First-principles data

Compound, Theory, Remark, Schottky barrier to the conduction band [eV], Schottky barrier to the valence band [eV]
SiGe(100) contacted by La3S4, r2SCAN with HSE06 band edges, this method failed its lab check, 0.29, 0.75